Crystal, Space group, Case, Functional, Remark, Result
GaLa4Sb, C2/c, "(100) face, 4.1 Å film", DFT-r2SCAN, -, E_surf 1.0 J/m²
Co2MnTa, Fm-3m, "neutral Ta-site vacancy (V_Ta), 32-atom cell", DFT-PBEsol, -, electronic DOS in a window of about ±0.4 eV centered on the Fermi energy 0.728 states/eV per atom; spin polarization around the Fermi energy 18.02 %; net magnetic moment of the simulation cell (spin only) 42.2 Bohr magnetons; maximum local spin moment 3.208 Bohr magnetons
As3Ga5NP, Cm, "(010) face, 7.6 Å film", HSEsol, -, EA 3.6 eV
Ba3NiO4, R-3c, "Co dopant on a Ni site (Co_Ni), 1 in 4", DFT-r2SCAN, "doubtful: the run may have ended in a false, metastable or unconverged electronic or spin state", energy of substitution -0.1 eV
TiCoSi, P-62m, "Cd substituting for Ti, 1 in 9", DFT (LDA), "doubtful: the average over energy may be far from the value at the Fermi level itself, and can even change the other way", electronic DOS in a window of about ±0.4 eV centered on the Fermi energy 0.744 states/eV per atom
NbRhRuSc, F-43m, "neutral antisite Ru on the Sc sublattice (Ru_Sc), 32-atom cell", DFT-PBEsol, -, electronic DOS in a window of about ±0.4 eV centered on the Fermi energy 0.756 states/eV per atom
Ru5Ta2V, Pbam, "neutral antisite Ta on the vanadium sublattice (Ta_V), 32-atom cell, from the pure elements", DFT-PBEsol, -, ΔE_f -0.1 eV
rhombohedral EuFO, -, "(0001) face, 6.4 Å film", PBEsol+SOC, -, electronic DOS in a window of about ±0.2 eV centered on the Fermi energy 1.893 states/eV per atom; maximum local spin moment 6.009 Bohr magnetons; maximum on-site orbital magnetic moment (absolute value) 1.263 Bohr magnetons
InGaAl2N4, I-42m, "neutral In vacancy, 40-atom cell", PBEsol+SOC, -, net magnetic moment of the simulation cell (spin only) 3 Bohr magnetons; maximum local spin moment 0.420 Bohr magnetons; maximum on-site orbital magnetic moment (absolute value) 0.001 Bohr magnetons
Co8Mn4Pb3Sn, Pm-3m, -, DFT-PBEsol, -, ΔE_f 0.1 eV per atom
Rb2PtAs2, Cmcm, "(100) surface, 9.9 Å film", DFT-r2SCAN, -, mean nearest-neighbor separation 2.824 Å; distance between the top and bottom atomic planes of the slab 9.074 Å; minimum interatomic distance 2.443 Å
AlIn5, Fmmm, "neutral In-site vacancy (V_In) (10-fold site), 24-atom cell", DFT-PBEsol, -, electronic DOS in a window of about ±0.4 eV centered on the Fermi energy 0.477 states/eV per atom